Calculated properties

* Nb<sub>3</sub>Ti<sub>7</sub> in C2/m, (100) face, d<sub>slab</sub> = 13.0 Å: PET-OMat-S (machine-learned potential) surface formation energy 1.8 J m⁻²
* TiMoSi in Pnma, (001) surface, 4.0 Å film: HISS (remark: doubtful: it includes the strain energy of another functional's geometry) surface formation energy 2.9 J m⁻²
* GaAlAsSb in R3m, (11-20) surface, 10.4 Å film: HSE (remark: doubtful: it includes the strain energy of another functional's geometry) surface formation energy 0.6 J m⁻²
* YHf4Ru5 in P4/mmm, (110) surface, 9.1 Å film: GGA-PBEsol surface formation energy 2.4 J m⁻²
* ordered Ga<sub>0.5</sub>Al<sub>0.5</sub>N in Pca2<sub>1</sub>, (100) face, d<sub>slab</sub> = 10.9 Å: GGA-PBEsol surface formation energy 2.1 J m⁻²
* RhY<sub>2</sub>Si<sub>2</sub> in C2/m, (010) face, d<sub>slab</sub> = 8.3 Å: PET-MAD-S 1.6 (machine-learned potential) surface formation energy 1.8 J m⁻²
* CuHf<sub>2</sub>Ge in P2<sub>1</sub>/m, (100) face, d<sub>slab</sub> = 9.9 Å: GGA-PBEsol surface formation energy 1.8 J m⁻²
* RuGeSi in P4/nmm, (001) face, d<sub>slab</sub> = 5.4 Å: PET-MAD-S 1.6 (machine-learned potential) surface formation energy 1.1 J m⁻²
* MnMg<sub>2</sub>Se<sub>3</sub> in Imm2, (100) face, d<sub>slab</sub> = 8.4 Å: optPBE-vdW (remark: not the ground state; doubtful: it includes the strain energy of another functional's geometry) surface formation energy 0.6 J m⁻²
* Ta<sub>2</sub>Si in Pnma, (100) face, d<sub>slab</sub> = 16.8 Å: r2SCAN+SOC surface formation energy 3.4 J m⁻²
* Rh<sub>2</sub>CaGeP in I4mm, (100) face, d<sub>slab</sub> = 6.0 Å: MS0 (remark: doubtful: it includes the strain energy of another functional's geometry) surface formation energy 1.4 J m⁻²
* ZrHf<sub>2</sub>N<sub>2</sub> in R3m, (11-20) face, d<sub>slab</sub> = 6.4 Å: HSE (remark: doubtful: it includes the strain energy of another functional's geometry) surface formation energy 2.4 J m⁻²
* Mg2Pd3Sn in P-3m1, (10-10) surface, 15.6 Å film: HSE (remark: doubtful: it includes the strain energy of another functional's geometry) surface formation energy 1.1 J m⁻²
* Ga<sub>6</sub>VTi<sub>5</sub> in Immm, (001) face, d<sub>slab</sub> = 11.7 Å: BEEF-vdW (remark: doubtful: it includes the strain energy of another functional's geometry) surface formation energy 1.4 J m⁻²
* Zn<sub>2</sub>CdPbSe<sub>4</sub> in I-4, (100) face, d<sub>slab</sub> = 9.2 Å: r²SCAN surface formation energy 0.3 J m⁻²
* ordered In<sub>0.6</sub>Al<sub>0.4</sub>P in C2/m, (100) face, d<sub>slab</sub> = 16.2 Å: SOGGA (remark: doubtful: it includes the strain energy of another functional's geometry) surface formation energy 1.0 J m⁻²
* AuCsS in Cmcm, (010) face, d<sub>slab</sub> = 8.4 Å: GGA-PBEsol surface formation energy 0.2 J m⁻²
* GaIn<sub>2</sub>P<sub>2</sub>As in I-4m2, (100) face, d<sub>slab</sub> = 8.2 Å: PBEsol+D3(BJ) (remark: doubtful: it includes the strain energy of another functional's geometry) surface formation energy 0.9 J m⁻²
* NaAlSe2 in I-42d, (110) surface, 9.4 Å film: revTPSS (remark: doubtful: it includes the strain energy of another functional's geometry) surface formation energy 0.4 J m⁻²
* RbNaO in P4/nmm, (100) surface, 4.0 Å film: r²SCAN surface formation energy 0.2 J m⁻²
* TiZrGe in I4/mmm, (001) face, d<sub>slab</sub> = 14.8 Å: HSE (remark: doubtful: it includes the strain energy of another functional's geometry) surface formation energy 1.7 J m⁻²
* ZrYAs in I4/mmm, (100) face, d<sub>slab</sub> = 6.1 Å: r²SCAN surface formation energy 1.5 J m⁻²
* PdSrP in P-6m2, (11-20) face, d<sub>slab</sub> = 6.1 Å: r2SCAN+D3(BJ)-ATM+SOC surface formation energy 1.3 J m⁻²
* ordered Cd<sub>0.25</sub>Hg<sub>0.75</sub>Te in R3m, (11-20) face, d<sub>slab</sub> = 11.5 Å: Stillinger-Weber (force field) surface formation energy 0.5 J m⁻²
* Al<sub>4</sub>Ni<sub>4</sub>CoTi in Cm, (010) face, d<sub>slab</sub> = 4.1 Å: EAM (force field) surface formation energy 1.2 J m⁻²
* Al<sub>3</sub>B<sub>2</sub>P<sub>4</sub>As in Cm, (010) face, d<sub>slab</sub> = 7.1 Å: HSE surface formation energy 0.9 J m⁻²
* Zn<sub>2</sub>HgMg<sub>2</sub>Se<sub>5</sub> in R3m, (11-20) face, d<sub>slab</sub> = 4.1 Å: PET-OMat-S (machine-learned potential) surface formation energy 0.2 J m⁻²
* FeSbSe in P2<sub>1</sub>/c, (010) face, d<sub>slab</sub> = 12.1 Å: PET-OMat-S (machine-learned potential) surface formation energy 0.8 J m⁻²
* Ag<sub>4</sub>Au<sub>5</sub>Pt in P4/mmm, (101) face, d<sub>slab</sub> = 11.3 Å: N12 (remark: doubtful: it includes the strain energy of another functional's geometry) surface formation energy 1.2 J m⁻²
* Nb4WGe3 in I4/mcm, (100) surface, 10.0 Å film: r2SCAN+SOC (remark: doubtful: it includes the strain energy of another functional's geometry) surface formation energy 2.5 J m⁻²
* Cu<sub>3</sub>AgNi in R3m, (11-20) face, d<sub>slab</sub> = 7.8 Å: GGA-PBEsol surface formation energy 1.6 J m⁻²
* NiAs-type PdTe, (10-10) face, d<sub>slab</sub> = 7.2 Å: LDA surface formation energy 0.7 J m⁻²